Simulation summary

| Compound | Case | Theory | Remark | Result |
|---|---|---|---|---|
| unsupported (101) nanosheet comprising 8 cationic layers of orthorhombic Pca21-HfO2 | polarization along c, 1 OH⁻ adsorbed on the positive surface and 1 H⁺ on the negative surface per 36 Å² cell | r2SCAN on r2SCAN+rVV10 geometries | not checked against measurements | surface energy (mean of both faces, relative to the crystal and free H2O at 0 K) 1.3 J/m2; energy relative to the bulk monoclinic (P21/c) phase and free H2O at 0 K 440.9 meV per cation; energy of the crystal that it was cut from relative to the bulk monoclinic (P21/c) phase 61.7 meV per cation; energy change from the bare film (per pair of charges put on the faces, taking up H2O, negative if favorable) -3.466 eV |
| antipolar Pbca ZrO2 (100) slab in vacuum (6 cation layers) | hkl for a 10.1 × 5.3 × 5.1 Å cell, ε_biax = -1.5%, bare | r2SCAN+rVV10 | not checked against measurements | surface energy (mean of both faces, relative to the equally strained crystal) 2.2 J/m2; energy relative to the bulk monoclinic (P21/c) phase without strain 634.7 meV per cation; energy of the equally strained crystal that it was cut from relative to the bulk monoclinic (P21/c) phase without strain 41.2 meV per cation; magnitude of the difference between its faces' vacuum levels 0.00 eV |
| unsupported (010) nanosheet comprising 12 cationic layers of orthorhombic Pca21-Hf0.5Zr0.5O2 | c-axis polarization, alternating hafnium and zirconium planes, uncovered surfaces | r2SCAN on r2SCAN+rVV10 geometries | not checked against measurements | surface energy (mean of both faces) 2.0 J/m2; energy relative to the bulk monoclinic (P21/c) phase 325.7 meV per cation; energy of the crystal that it was cut from relative to the bulk monoclinic (P21/c) phase 54.6 meV per cation; magnitude of the difference between its faces' vacuum levels 0.00 eV |